Simulation summary

According to AM05, HfO4Zr in Pmmn, #59 has a calculated band-gap energy of 4.1 eV. According to PET-OMAD-S (machine-learned potential), In in Pm-3m has an elastic tensor component C11 of 90.44 GPa, an elastic tensor component C12 of 18.60 GPa and an elastic tensor component C44 of -10.14 GPa. According to PBE+U, Ba2MnO6Zr in Fm-3m, #225 has a lattice parameter a of 8.150 Å. According to GGA-PBEsol, Ru2TaTi in Fm-3m, #225 (remark: without LO-TO splitting) has a highest Γ-point phonon frequency of 219 cm^-1. According to LAK, Ge2SiSn in R3m, #160 ((0001)-plane biaxial strain: +2.4%) has a N(E) within ~0.2 eV of E_F of 0.028 states/eV per atom. According to GGA-PBEsol, HfO4Sn in Cmmm, #65 has a calculated minimum direct band gap of 2.291 eV. At the r2SCAN+D3(BJ) level, Hf2O8TiZr in I-4, #82 ((100)-plane biaxial strain: -2.4%) shows a volume of 11 Å³ per atom. At the PET-OMat-S (machine-learned potential) level, SSe3Te2Zn6 in P3m1, #156 shows a lowest zone-center optical phonon frequency (negative if imaginary) of 27.78 cm^-1. According to GGA-PBEsol, pyrochlore Hf2La2O7 in Fd-3m, #227 has a volume of 14 Å³ per atom. At the MACE-MPA-0 (machine-learned potential) level, IrNi6RuSi8 in Pm, #6 shows a Hill-averaged shear modulus G_H of 73.80 GPa, a VRH Young's modulus of 193.1 GPa, a Poisson's ratio (Hill) of 0.308, a speed of sound (longitudinal, polycrystalline) of 6.107 km s⁻¹, an isotropic aggregate V_S of 3.217 km s⁻¹ and a Debye temperature (elastic) of 459.5 K. According to r2SCAN+D3(BJ), ReS2Se2Sn in P3m1, #156 ((0001)-plane biaxial strain: -2%) has a volume of 21 Å³ per atom. According to PET-OMat-S (machine-learned potential), Cl10Cs6FeZn in I-42m, #121 has a volume of 37 Å³ per atom. According to revTPSS, C4NbTa3 in C2/m, #12 ((001)-plane biaxial strain: +3%) has a N(E) within ~0.2 eV of E_F of 0.351 states/eV per atom. According to r²SCAN, AlAs2Ga2P in I-4m2, #119 ((001)-plane biaxial strain: +2%) has a strain energy of 6.825 meV per atom and a mean in-plane stress (negative in compression) of 2.441 GPa. At the WC level, Al3Ti in P4/mmm, #123 shows a N(E) within ~0.2 eV of E_F of 0.768 states/eV per atom and an average v_F of 4.033 10⁵ m/s. According to GGA-PBEsol, GaAl3O6 in R-3 (-2% biaxial strain in the (0001) plane) has a lowest zone-center optical phonon frequency (negative if imaginary) of 216.0 cm^-1, a direction-averaged optical dielectric constant of 3.329, an orientationally averaged refractive index in the long-wavelength limit of 1.825 and an optical birefringence (extraordinary minus ordinary) of 0.038. According to PET-OMAD-S+D3(BJ) (machine-learned potential), Ga3AlP3As in R3m (+1% biaxial strain in the (0001) plane) has a volume of 21 Å³ per atom. According to GGA-PBEsol, Si2TaTi in R-3m, #166 ((0001)-plane biaxial strain: -3%) has a lattice parameter a of 3.464 Å, a cell length c of 18.49 Å, a crystallographic density D_x of 7.389 g/cm^3, an average nearest-neighbor distance of 2.513 Å, a shortest center-to-vertex distance in the Ti coordination polyhedron of 2.502 Å and a longest Ti bond length in the first coordination shell of 2.502 Å. According to GW (G₀W₀@PBE), O6PbSrTiZr in Pmm2, #25 (+3% uniaxial deformation along [001]) has a calculated minimum direct band gap of 4.377 eV. At the GGA-PBEsol level, Al2RhRu in P4/mmm, #123 (at 12 GPa) shows a volume of 13 Å³ per atom. At the MACE-MPA-0+D3(BJ) (machine-learned potential) level, AlLaTe3 in P3m1, #156 shows a lowest zone-center optical phonon frequency (negative if imaginary) of 31.31 cm^-1. According to GGA-PBE, Cl3NiRb in P63/mmc, #194 (remark: doubtful) has a direction-averaged hole mass m_h (harmonic mean) of 1.727 m₀. According to B3LYP, GeMgO6Si2 in R3, #146 (in the unit cell of MgGeTi2O6) has a calculated band-gap energy of 4.2 eV. At the vdW-DF-C09 level, Pt2SnTaTe8 in P2/m, #10 shows a N(E) within ~0.4 eV of E_F of 0.563 states/eV per atom.